Calculated properties

a-La2O3, reaction La-O + HF → La-F + H-O of one molecule with one La-O bond, at one 2.39 Å bond picked as typical, with the attacked La bonded to 6 O, and the leaving O to 4 La at angles of 91°, 99° and 159° to the bond; rev-vdW-DF2 on r²SCAN+rVV10 geometries (remark: the same calculation in r2SCAN+rVV10 missed its lab check on reaction energies; a learned potential made the glass; other bonds change too; the search is unsure in glasses with a metal; the molecule falls apart with no barrier; the attacked bond doesn't fully break); energy of the product minus that of the free molecule plus the empty glass -1.29 eV
gas-phase dissociative ionization e⁻ + C6F5 → C6F4⁺ (SMILES Fc1c#cc(F)c(F)c1F) + F + 2 e⁻, parent molecule: pentafluorophenyl radical; ωB97M-V//ωB97X-D3(BJ) (remark: not checked against measurements); E_th (thermochemical, 0 K) 13.68 eV
an O vacancy with added 2 H near the interface of amorphous HfO2 on amorphous SiO2, 0.3 Å into the amorphous HfO2 from interface 1; HSE06 (remark: one site in one model; the passivant doesn't stay bonded at the defect; a nearby site is lower; a lower state of another sort isn't counted; an unsure charge correction; this method missed its lab check); thermodynamic transition level ε(+4/+2) relative to the valence band maximum of amorphous HfO2 2.33 eV
La,Ta co-doped antipolar orthorhombic Pbca Hf0.5Zr0.5O2 with 3.12% La and 3.12% Ta on the cation sites, stress-free, one quasi-random Hf15Zr15LaTaO64 cell; HSE06 on r²SCAN+rVV10 geometries (remark: not checked against measurements); energy difference from the polar Pca2_1 phase, E − E(Pca2_1) -9.9 meV per formula unit
freestanding Hf0.5Zr0.5O2 membrane with (010) faces and 6 cation layers, derived from the polar oIII polymorph (Pca2_1), polar axis c, Hf and Zr in alternate planes, with 2 × (O added as a peroxide) on each face per 27 Å² cell; r²SCAN+rVV10 (remark: the same calculation in HSE06 missed its lab check; the k-mesh can miss a band edge); ionisation potential from the bulk valence band maximum averaged over the two faces 9.41 eV
amorphous In-Ga-Zn oxide (In:Ga:Zn = 10:1:1), O atom (of a hydroxyl; neighbours In at 2.08 Å (which has 5 O), In at 2.13 Å (6 O); H at 0.970 Å; 0.97 Å from the defect) at interstitial H (charge +1; as a hydroxyl; nearest metals In at 2.5 Å, In at 2.7 Å, Ga at 2.7 Å, In at 2.8 Å and In at 2.9 Å); HSE06 on r²SCAN geometries (remark: such values missed their lab check; a learned potential made the glass; includes a lasting rearrangement of the glass); ¹⁷O quadrupolar coupling constant C_Q -5.69 MHz; electric field gradient asymmetry parameter 0.84
the gas-phase dissociative ionization e⁻ + WH2Cl3 → WHCl3 + H⁺ + 2 e⁻; ωB97M-V//ωB97X-D3(BJ) (remark: not checked against measurements; a structure keeps a stray imaginary mode); E_th (thermochemical, 0 K) 15.58 eV
the reaction CH3CNHCH* → CH3CNHC* + H* on Rh(111); r²SCAN+rVV10//rev-vdW-DF2 (remark: the same calculation in rev-vdW-DF2 missed its lab check; the slab's lower magnetic state isn't used); transition-state energy relative to the adsorbed reactant 0.74 eV
gaseous CF3CHFCF3⁻, doublet, much stretched, anion of: 1,1,1,2,3,3,3-heptafluoropropane; ωB97X-D3(BJ); zero-point vibrational energy (ZPVE) 1.227 eV
H atom elimination from SeH(SiH3) upon gas-phase electron capture to leave the Se(SiH3)⁻ anion; ωB97M-V//ωB97X-D3(BJ) (remark: not checked against measurements); E_th (thermochemical, 0 K) 0.62 eV
(1,5-cyclooctadiene)dimethylplatinum adsorbed on hydroxylated α-Al2O3(0001), with 15.3 bridging OH per nm², coverage 0.73 per nm², intact; r²SCAN+rVV10 (remark: not checked against measurements); E_ad (negative values indicate attraction to the surface) -0.90 eV
wurtzite-structure AlN with 41.7% of its cation sites occupied by Sc, (0001) film at -3% biaxial strain, one quasi-random Al28Sc20N48 cell, uniform polarization reversal through the layered hexagonal structure; PBEsol (remark: not checked against measurements); polarization switching barrier 337.2 meV per formula unit; energy difference between the reversed and initial states at fixed dopant positions -2.4 meV per formula unit
ReOCl2 → ReOCl + Cl (gas phase); CCSD(T)//ωB97X-D3(BJ) (remark: not checked against measurements; some of this molecule's thresholds have a large triples correction); bond strength (BDE, 0 K) 4.26 eV
titanium silicon carbide [P6_3/mmc, No. 194], vacancy-mediated migration of Al, on Si's site, paired with a vacancy of Si; r2SCAN (remark: this method missed its lab check); activation energy of diffusion at a fixed vacancy concentration 1.06 eV
reaction SiF2I* → SiFI* + F* on Si-terminated ZrSi2(021) (axes c < a < b); RPBE//rev-vdW-DF2; transition-state energy relative to the adsorbed reactant 1.01 eV
nickel monoaluminide [Pm-3m, No. 221], Ni interstitial (Ni_i); RPBE + dilute-defect thermodynamics (remark: not checked against measurements; a host atom left its site as it relaxed; may not be converged with the cell's size); low-T effective defect formation energy, E_f^eff, for the on-stoichiometry crystal 3.80 eV
gaseous BMe3(OH2); PBE0-D3(BJ); dipole moment μ 3.17 D; highest occupied molecular orbital eigenvalue, ε_HOMO -7.78 eV; theoretical HOMO-LUMO separation 7.02 eV; ZPE 366.4 kJ/mol; standard molar entropy at 298 K 365 J/(mol K); strongest IR band position (harmonic) 579 1/cm
Hf0.5Zr0.5O2 in the antipolar Pbca structure with a cation-site Ti doping level of 37.5%, stress-free, one quasi-random Ti12Hf10Zr10O64 cell; HSE06 on r²SCAN+rVV10 geometries (remark: not checked against measurements); theoretical band-gap energy (counting any defect levels) 4.1 eV
SiO2 film on the Si(111) substrate, interstitial H (charge -1; 6.0 Å into the amorphous SiO2 from the interface; nearest its centre are H at 0.0 Å, Si at 1.5 Å and O at 2.2 Å) in a stack; PBEsol on HSE06 geometries (remark: atoms' shifts narrowly missed their lab check; one small model of the interface); initial-state O 1s core-electron binding energy shift (ΔCEBE) induced by the defect on one atom lying 3.0 Å from its centre, the 3rd of 3 classes at that radius from highest to lowest value -1.55 eV; initial-state ΔBE(O 1s) due to the defect (single atom, 2nd highest ΔBE of 3 site types 3.0 Å from defect center) -0.72 eV; change in O 1s binding energy on introducing the defect (initial-state model, single-atom value, highest among 3 kinds of site 3.0 Å from the defect centre) -0.66 eV; defect-induced Si 2p BE shift in the initial-state approximation (one atom, 3.4 Å from the defect center) -0.57 eV; defect-induced O 1s BE shift in the initial-state approximation (one atom, 3.4 Å from the defect center) -0.43 eV; initial-state Si 2p core-level shift (CLS) in binding energy due to the defect for a single atom at 3.6 Å from its centre (lower in value of 2 inequivalent sites there) -0.58 eV
bare W(110), reaction Hf(MeCp)2Me(OMe) → C14H19HfO* + H* (by C-H scission; Hf(MeCp)2Me(OMe) = methoxo(methyl)bis(methylcyclopentadienyl)hafnium) at a full inhibitor layer of (dimethylamino)trimethylsilane (bound by SiMe3(NMe2) → SiC5H14N* + ½ H2; 2.0 per nm²), 1.48 nm² cell; r²SCAN+rVV10 (remark: not checked against measurements; the inhibitors move aside, over an unknown barrier; the top may be a constrained point on the way into the layer); ΔE‡ relative to the separated reactants 0.24 eV; ΔE_TS, inhibited minus uninhibited surface, each at its best site 3.18 eV
ordered inverse spinel zinc orthostannate [P4_122, No. 91], Pb at the Zn position (Pb_Zn), on the 4c site with 4 O neighbours at a mean 1.99 Å; r2SCAN; d_min(Pb–O), q = +2 2.06 Å; Pb displacement from the ideal lattice site, charge state +2 0.02 Å; d_min(Pb–O), q = +1 2.15 Å; Pb displacement from the ideal lattice site, charge state +1 0.03 Å; d_min(Pb–O), q = 0 2.24 Å; Pb displacement from the ideal lattice site, charge state 0 0.03 Å
t-phase (P42/nmc) HfO2(100) capacitor with shorted top and bottom W(110) electrodes, 8 cation planes thick, clamped to the polar phase's lattice, pseudocubic indices, fourfold axis in the plane along the polar phase's long axis, bcc W strained to fit the film, abrupt single-domain model; PBEsol on r²SCAN+rVV10 geometries (remark: not checked against measurements); energy relative to the same capacitor with the film in the polar phase 79 meV per formula unit; part of the energy relative to the polar capacitor that comes from the two interfaces and the field -0.03 J/m²
4H-silicon carbide, Si interstitial (Si_i), 4H polytype, charge -2, on the Si site with 4 C at 1.88 to 1.89 Å, atom: C with 4 Si at 1.78 to 1.92 Å, 1.9 Å from the defect; PBEsol ΔSCF on r²SCAN geometries (remark: such values missed their lab check); C 1s BE shift referenced to the same crystallographic site in the pristine host -1.38 eV; C 1s binding energy minus its site-averaged value in the defect-free lattice -1.35 eV
amorphous InGaZnO4 of low density (5.53 g/cm³), Zn atom (bonded to 4 O at 1.95 to 1.99 Å), defect-free, quenched sample 8; r2SCAN (remark: such values missed their lab check; a learned potential made the glass); nuclear quadrupole coupling constant C_Q of ⁶⁷Zn -14.0 MHz; electric field gradient asymmetry parameter 0.78
free pair of neutral iron and lanthanum atoms, lowest electronic state found, relative to the separate atoms; scalar-relativistic CCSD(T) (remark: not checked against measurements); interatomic potential at 1 Å 136.6 eV; interatomic potential at 1.1 Å 80.96 eV; interatomic potential at 1.2 Å 48.00 eV; interatomic potential at 1.3 Å 27.96 eV; interatomic potential at 1.4 Å 15.53 eV
CH2I⁺ + I + 2e⁻ channel in electron ionization of gaseous CH2I2; PBE0-D3(BJ)//ωB97X-D3(BJ); E_th (thermochemical, 0 K) 10.59 eV
MoF6/Al(CH3)3 process for Mo, MoF6(g) + 6 Al(CH3)3(g) → Mo(s) + 6 Al(CH3)2F(g) + 3 C2H6(g); ωB97M-V with measured sublimation enthalpies (remark: this method missed its lab check); reaction enthalpy ΔH at T = 298 K -10.69 eV
adsorbed RuO4 on clean InP(110), coverage 0.68 per nm², intact; HSE06-D3//r²SCAN+rVV10 (remark: the same calculation in r2SCAN+rVV10 missed its lab check; partly dissociated, with a bond stretched by over 18%; at best metastable, as a reacted form is lower in r2SCAN+rVV10); E_ad (negative values indicate attraction to the surface) -3.66 eV
YPb3 [Pm-3m, No. 221], r2SCAN structure; PBEsol; Fermi velocity averaged over the Fermi surface 9.29 ×10⁵ m/s
P21/c Hf0.5Zr0.5O2 co-doped with 6.25% Gd on the cation sublattice and 3.12% F on the anion sublattice, stress-free, one quasi-random Hf15Zr15Gd2O62F2 cell; HSE06 on r²SCAN+rVV10 geometries (remark: not checked against measurements); energy difference from the polar Pca2_1 phase, E − E(Pca2_1) -57.1 meV per formula unit
a-InGaZnO (In:Ga:Zn = 3:2:1), O atom (neighbours Ga at 1.85 Å (which has 3 O), In at 2.10 Å (5 O), In at 2.14 Å (5 O); 2.1 Å from the defect) at an O vacancy (charge +1; the missing O was bonded to 3 In and 1 Ga; nearest metals Ga at 1.5 Å, In at 1.9 Å, In at 2.3 Å, In at 2.9 Å and Ga at 3.7 Å); r2SCAN (remark: a learned potential made the glass; this form is never the stable one in HSE06); s-projected atomic spin population (PAW sphere) 0.006 electrons; α minus β p-electron population in the atom's PAW sphere 0.052 electrons
gas-phase dissociation RuMe⁻ → Ru + CH3⁻; ωB97M-V//ωB97X-D3(BJ) (remark: not checked against measurements; spin-contaminated; an atom's spin-orbit lowering may be too small); energy change on dissociation at 0 K 2.99 eV